{"formula": "a-In–Ga–Zn–O with cation ratio In:Ga:Zn = 2:1:2", "case": "Zn atom (bonded to 4 O; 2.97 Å from the defect) at interstitial H (charge -1; as a hydroxyl; nearest metals In at 2.6 Å, In at 2.6 Å, Zn at 2.7 Å, Zn at 2.8 Å and Zn at 3.0 Å)", "xc": "HSE06 on r2SCAN geometries", "remark": "such values missed their lab check; a learned potential made the glass; it may ionize in a larger cell; metals trap two of the electrons, and in HSE06 such forms are almost never as stable as charge +1; includes a lasting rearrangement of the glass", "⁶⁷Zn quadrupolar coupling constant C_Q [MHz]": -22.5}
{"formula": "a-InZnO (In:Zn = 1:3)", "case": "Zn atom (bonded to 4 O; 3.82 Å from the defect) at an O vacancy (charge 0; the missing O was bonded to 1 In and 3 Zn; nearest metals Zn at 1.7 Å, In at 1.9 Å, Zn at 1.9 Å, Zn at 2.2 Å and Zn at 3.0 Å)", "xc": "r2SCAN meta-GGA", "remark": "such values missed their lab check; a learned potential made the glass; it may ionize in a larger cell", "⁶⁷Zn quadrupolar coupling constant C_Q [MHz]": -20.8, "EFG asymmetry parameter η": 0.66}